First-principles data

- polar o-phase (Pca21) Hf₀.₅Zr₀.₅O₂ (011) film with 4 layers of metal ions and vacuum on both sides, polarization along the c axis, alternating Hf/Zr layers, per 37 Å² surface cell: 3 adsorbed H₂O per side, 1 H⁺ moved from the positive to the negative side: HSE06 on r2SCAN+rVV10 geometries (remark: not checked against measurements; sensitive to the arrangement of H) vacuum level (VL) offset of the +P face with respect to the −P face 0.92 eV, ionization energy shift with respect to the bare film (referenced to the bulk band edge, average of both faces) -0.01 eV